{"compound": "α-cristobalite SiO2(101) surface with 4.9 single silanol groups per nm²", "system": "surface O atom (bonded to H and Si, and to Al of the adsorbate; 0.3 Å below the adsorbate-free surface's top heavy atom) beside intact adsorbed AlH3(NEtMe2), adsorbed at a surface density of 0.61 × 10¹⁴ per cm²", "method": "r2SCAN ΔSCF on r2SCAN+rVV10 geometries", "remark": "its lab check passed, but had no case like this", "O 1s core-electron binding energy (CEBE) from the adsorbate-free substrate's vacuum level on a scale anchored to one measured line [eV]": 538.91, "oxygen 1s core-electron binding energy shift (ΔCEBE) from the same level in the substrate [eV]": 0.94, "initial-state O 1s chemical shift referenced to the substrate signal [eV]": 0.73, "screening component of the substrate-referenced oxygen 1s binding-energy shift [eV]": 0.21}
{"compound": "boron- and yttrium-codoped wurtzite AlN, with 4.17% and 4.17% of cation sites occupied, respectively", "system": "zero stress, single Al44B2Y2N48 SQS, monodomain state", "method": "DFT (PBEsol)", "remark": "not checked against measurements", "stress-form piezoelectric constant (e33) [C m⁻²]": 1.62, "stress-form piezoelectric constant (e31) [C m⁻²]": -0.63, "stress-form piezoelectric constant (e15) [C m⁻²]": -0.36, "e31,f [C m⁻²]": -1.18}
{"compound": "surface reaction SiIN(C(CH3)(NCH3))(CH3)(ads) → SiN(C(CH3)(NCH3))(CH3)(ads) + I(ads) on RhSi(011) (MnP structure, Si termination, b < a < c)", "method": "rev-vdW-DF2", "remark": "not checked against measurements", "energy change of the surface reaction, each species adsorbed on its own [eV]": -0.06}
{"compound": "[Ge(H2O)4]2+ cation in aqueous media", "system": "distorted seesaw, singlet", "method": "B3LYP-D4/C-PCM with no outer waters", "internuclear distance between the most positively charged H and the O bonded to it [Å]": 0.976, "zero-point energy [kJ/mol]": 257.7, "Ge coordination number": 4}
{"compound": "near-interface N dangling bond with two Si back bonds for Si3N4 on polar-oriented Al0.25Ga0.75N", "system": "3.3 Å into the amorphous Si3N4 from interface 1, the metal face, (0001), of Al0.25Ga0.75N against Si3N4, total charge 0, reaction: N• + H2 → N-H + H", "method": "hybrid DFT (HSE06)", "remark": "one path at one site in one model; not checked against measurements", "energy of the initial state with respect to the neutral dangling bond plus free H2 [eV]": 0.51, "transition-state energy relative to the isolated neutral dangling bond and gas-phase H2 [eV]": 0.74, "energy of the reaction-path end point relative to the neutral dangling bond and H2 at infinite separation [eV]": -0.07, "total-energy change from separated reactants to separated products [eV]": -0.26}
{"compound": "a-InGaO (In:Ga = 1:1)", "system": "Ga atom (bonded to 4 O; 2.85 Å from the defect) at an O vacancy holding one H (charge +1; as H on metal; the missing O was bonded to 2 In and 1 Ga; nearest metals In at 1.8 Å, In at 2.0 Å, Ga at 2.8 Å, In at 3.6 Å and Ga at 3.7 Å)", "method": "HSE06 on r2SCAN geometries", "remark": "such values missed their lab check; a learned potential made the glass; includes a lasting rearrangement of the glass", "⁷¹Ga quadrupole coupling C_Q (eQV_zz/h) [MHz]": -19.4}
{"compound": "aqueous oxidation of the Si-Si bond of Si(GeH3)2(OH)-SiH3 (a cluster model of SiGe) by peracetic acid", "system": "1 M etchant, 3 extra explicit solvent waters, competing path to the lowest found, oxidation in multiple steps", "method": "ωB97M-V/C-PCM//B3LYP-D4", "remark": "this method missed its lab check", "maximum Gibbs energy rise from the reactants or any minimum to a later transition state at 25 °C [kJ/mol]": 95.5}
{"compound": "1T-ZrS2 (monolayer, free-standing), defect: V_Zr", "method": "dielectric-dependent range-separated hybrid r2SCAN", "remark": "such values missed their lab check", "(2+/0) defect level above the top of the valence band [eV]": 0.79, "(2+/0) defect level below the bottom of the conduction band [eV]": 2.07, "Fermi-level position of the +2/0 charge-state transition, with the vacuum level as zero [eV]": -6.72, "(0/2−) defect level above the top of the valence band [eV]": 1.95, "(0/2−) defect level below the bottom of the conduction band [eV]": 0.91, "Fermi-level position of the 0/-2 charge-state transition, with the vacuum level as zero [eV]": -5.56}
{"compound": "interstitial H near the interface of amorphous Al2O3 on amorphous InGa3Zn2O8", "system": "2.6 Å into the amorphous Al2O3 from interface 1, bonded to 1 O at charge +1, bonded to 1 Al at charge -1", "method": "HISS", "remark": "one site in one model; shallow levels aren't counted", "equilibrium charge state over the entire bandgap of amorphous InGa3Zn2O8 [e]": 1}
{"compound": "ion-pair production in the gas phase (e + OsH4 → OsH3⁺ + H⁻ + e)", "method": "PBE0-D3(BJ)//ωB97X-D3(BJ)", "remark": "not checked against measurements", "thermochemical threshold at 0 K [eV]": 10.72}
{"compound": "clean Mo(110)", "system": "O atom (bonded to H and C, and to Mo of the surface; donating an H bond to O) of intact adsorbed acetylacetone (enol), adsorbed at a surface density of 0.89 × 10¹⁴ per cm²", "method": "PBEsol ΔSCF on r2SCAN+rVV10 geometries", "remark": "not checked against measurements", "core-level O 1s binding-energy shift (relative to O bonded to H and C in gaseous Hacac, after adding the adsorbate-free surface's work function) [eV]": -1.15}
{"compound": "*CH2OH → *HCHO + *H over Pt(111)", "method": "harmonic transition-state theory on optB88-vdW//rev-vdW-DF2", "remark": "the same calculation in rev-vdW-DF2 missed its lab check on barriers", "log10(kf/s⁻¹) at 200 °C": 5.0, "log10(kf/s⁻¹) at 300 °C": 6.2, "log10(kf/s⁻¹) at 400 °C": 7.0, "base-10 logarithm of the per-site reverse rate constant in s⁻¹ at 300 °C and unit coverages": 10.0}
{"compound": "interstitial N at the (211) twin boundary in θ-CuAl2", "system": "solute coverage of 1.36 nm⁻²", "method": "PBEsol + Landauer transport", "remark": "the same calculation in r2SCAN missed its lab check on pure metals' clean boundaries; may include another fault beside the boundary; may not be converged", "added area-specific resistance vs. the undoped boundary [fΩ m²]": 0.054, "RA product [fΩ m²]": 0.921, "mean electron reflectivity [%]": 47.6, "Landauer–Büttiker conductance per unit area [×10¹⁵ S/m²]": 0.5168}
{"compound": "the reaction CN* → C* + N* on Si-terminated hexagonal MoSi2(10-11)", "method": "r2SCAN+rVV10//rev-vdW-DF2", "remark": "not checked against measurements; the surface itself rearranges", "energy change of the surface reaction, each species adsorbed on its own [eV]": 0.04}
{"compound": "amorphous Al2O3 surface model (OH coverage = 7.2 nm⁻²)", "system": "band of the antisymmetric C-H stretch of CH3 bonded to Si (6 modes per cell) at the reacting site after the step O-H* + SiMe3(NMe2) → O-SiMe3* + HNMe2, 1.1 nm² surface cell", "method": "DFT (PBEsol)", "remark": "not checked against measurements; one small patch, and a learned potential made the glass; the product may have lower forms; rough, from few k-points", "sum of the two in-plane components of the infrared intensity per cell [km/mol]": 53}
{"compound": "monoclinic hafnium oxide", "system": "Se substituting for O (SeO), O site, CN = 4 (Hf), d_avg = 2.20 Å, M = 0 μB (q = +6), 1 μB (q = +5), metastable at q = +6", "method": "DFT (r2SCAN)", "remark": "it has rearranged away from the named sites; one charge is never the lowest (negative U); an unsure charge correction; one charge would lose its carrier to a band; from an extrapolated curve; such values missed their lab check", "reorganisation energy λ for q = +6, starting at the q = +5 equilibrium geometry [eV]": 1.41}
{"compound": "the reaction cyclo[C(CHCH)CCHCHCH]* → cyclo[C(CHC)CCHCHCH]* + H* on Rh(211)", "method": "RPBE//rev-vdW-DF2", "forward activation barrier from the adsorbed reactant [eV]": 0.54}
{"compound": "WOI2(ads) on W(110)", "method": "optB88-vdW//rev-vdW-DF2", "remark": "the same calculation in rev-vdW-DF2 missed its lab check on binding energies; some starts fell apart, so it may be short-lived", "harmonic-oscillator adsorption free energy at 10 Pa, 200 °C [eV]": -4.48, "harmonic-oscillator adsorption free energy at 10 Pa, 300 °C [eV]": -4.18, "harmonic-oscillator adsorption free energy at 10 Pa, 400 °C [eV]": -3.88}
{"compound": "amorphous mixed oxide of indium, gallium and zinc in the atomic proportions 1:2:1", "system": "O atom (bonded to 2 Ga and 1 Zn at 1.85 to 1.96 Å), quenched structure 1, no defects", "method": "r2SCAN with semicore states", "remark": "such values missed their lab check; a learned potential made the glass", "electric quadrupole coupling constant C_Q of the O-17 nucleus [MHz]": 4.71}
{"compound": "gaseous SiH2Br2", "system": "partial pressure 10 Pa in 100 Pa of N2", "method": "unimolecular rate theory on PBE0-D3(BJ)", "remark": "the same calculation in ωB97M-V missed its lab check on main-group rates", "log10 of the total rate of unimolecular breakdown in one step, in s⁻¹, at 100 °C": -24.1, "log10 of the total rate of unimolecular breakdown in one step, in s⁻¹, at 200 °C": -16.2, "log10 of the total rate of unimolecular breakdown in one step, in s⁻¹, at 300 °C": -11.2, "log10 of the total rate of unimolecular breakdown in one step, in s⁻¹, at 400 °C": -7.7, "T(k_tot = 0.01 s⁻¹) for one-step unimolecular decomposition [°C]": 675}
{"compound": "gas-phase reaction BMe2(NHtBu) → BMe2(NH2) + Me2C=CH2", "method": "ωB97M(2)//PBE0-D3(BJ)", "remark": "not checked against measurements", "reaction enthalpy at 298 K [kJ/mol]": 59.2}
{"compound": "polar orthorhombic (Pca21) HfO2 with Mg on 6.25% of the cation sites and compensating vacancies on 3.12% of the O sites", "system": "(111) film at 0% biaxial strain, one quasi-random Hf30Mg2O62 cell, single domain, axis 1 the long one and 3 along the polarization as counted from fluorite", "method": "r2SCAN+rVV10", "remark": "not checked against measurements", "stress-form piezoelectric constant (e33) [C m⁻²]": -0.96, "stress-form piezoelectric constant (e31) [C m⁻²]": -0.92, "stress-form piezoelectric constant (e32) [C m⁻²]": -1.10, "stress-form piezoelectric constant (e15) [C m⁻²]": -0.05, "stress-form piezoelectric constant (e24) [C m⁻²]": 0.61}
{"compound": "IGZO", "space_group": "No. 10", "system": "complex formed by interstitial O and Al substituting for Zn (O_i–Al_Zn), Ga and Zn ordered in rows, charge -1, C1 symmetry, local vibrational mode: the highest of 5 found about its light atoms", "method": "HSE06 at r2SCAN's lattice", "remark": "its lab check passed, but had no case like this; further local modes may be missing", "harmonic frequency calculated in the 84-atom host supercell with one k-point [1/cm]": 942}
{"compound": "amorphous Zn2SiO4", "system": "reaction Si-O + H2O → Si-OH + H-O of one molecule with one Si-O bond, at one 1.6 Å bond picked for a low transition state, with the attacked Si bonded to 4 O, and the leaving O to 1 Si and 1 Zn at an angle of 109° to the bond", "method": "transition-state theory on r2SCAN+rVV10", "remark": "not checked against measurements; a learned potential made the glass; other bonds change too; may be several orders of magnitude too high; the search is unsure in glasses with a metal; the highest of 2 saddles; no tunnelling or back reaction", "log₁₀ of the pseudo-first-order rate constant per bond in s⁻¹, in equilibrium with gas at 1 bar and 25 °C": 0.2}
{"compound": "tetragonal BaTiO3", "space_group": "P4mm", "system": "interstitial Na", "method": "r2SCAN with HSE06 band edges + a hydrogenic model with r2SCAN's band mass", "remark": "the perfect host is probably unstable at 0 K; a lower state may be missing; the host's gap is unsure", "(1+/0) defect level above the top of the valence band [eV]": 3.31, "donor ionization energy (1+/0) [eV]": 0.00}
{"compound": "porous organosilicate glass (SiCOH) with two methyl groups to three Si (modelled as Si27C18O45H54)", "system": "one Ar atom, at one cell's lowest site, centred 2.88 Å from the nearest atom of the undisturbed glass, closest contact Ar to H 3.01 Å, at rest", "method": "r2SCAN+rVV10", "remark": "the glass is a bond-switching model", "rigid-host harmonic ω_max of the guest [1/cm]": 40, "2nd largest harmonic wavenumber of the guest species with the host immobilized [1/cm]": 30}
{"compound": "a-GaZnO (Ga:Zn = 2:1)", "system": "O atom (of a hydroxyl; neighbours Zn at 1.91 Å (which has 4 O), Zn at 1.95 Å (4 O), Zn at 2.07 Å (4 O); H at 1.017 Å; 1.02 Å from the defect) at interstitial H (charge +1; as a hydroxyl; nearest metals Zn at 2.2 Å, Zn at 2.4 Å, Zn at 2.5 Å, Ga at 2.7 Å and Zn at 2.9 Å)", "method": "HSE06 on r2SCAN geometries", "remark": "such values missed their lab check; a learned potential made the glass", "electric quadrupole coupling constant C_Q of the O-17 nucleus [MHz]": -3.39, "EFG tensor asymmetry": 0.46}
{"compound": "I-loss step ScI3* → ScI2* + I* on the ScSi(010) slab (Sc/Si-terminated, bulk cell edges c < a < b)", "method": "harmonic transition-state theory on r2SCAN+rVV10//rev-vdW-DF2", "remark": "the same calculation in rev-vdW-DF2 missed its lab check on barriers", "log10(kf/s⁻¹) at 200 °C": 5.8, "log10(kf/s⁻¹) at 300 °C": 6.9, "log10(kf/s⁻¹) at 400 °C": 7.8, "log10 of the reaction probability per gas-surface collision at 300 °C": 0.0}
{"compound": "O_i in the W(110)-electrode/amorphous HfO2/W(110)-electrode stack with 6.2 nm⁻² of excess O", "system": "in the electrode, 3.4 Å from interface 1, 8.8×10¹³ cm⁻²", "method": "DFT (r2SCAN)", "remark": "one site in one model; includes a wider rearrangement of the stack; not checked against measurements", "formation energy at the Fermi energy of the electrode, using the O2 molecule as the chemical potential reference [eV]": 0.08}
{"compound": "gaseous SiOF", "system": "name: fluorooxosilicon", "method": "ωB97M-V//ωB97X-D3(BJ)", "remark": "not checked against measurements", "vertical ionization energy [eV]": 10.91, "vertical electron affinity (VEA) [eV]": 2.67, "electron affinity (adiabatic) [eV]": 2.99, "vertical detachment energy (VDE) of the anion [eV]": 3.26}
{"compound": "polar orthorhombic (Pca21) ZrO2 with Gd on 3.12% of the cation sites, Sc on 3.12% of the cation sites and compensating vacancies on 1.56% of the O sites", "system": "stress-free, one quasi-random Zr30GdScO63 cell", "method": "r2SCAN+rVV10", "average Bader charge of Gd [e]": 2.21, "average Bader charge of Zr [e]": 2.69, "average Bader charge of Sc [e]": 2.10, "average Bader charge of O [e]": -1.35}
{"compound": "electron-attachment-induced cleavage of vapor-phase AlH(NH2)2 into neutral Al(NH2)2 and the atomic hydrogen anion", "method": "PBE0-D3(BJ)//ωB97X-D3(BJ)", "remark": "not checked against measurements", "thermochemical threshold at 0 K [eV]": 2.93}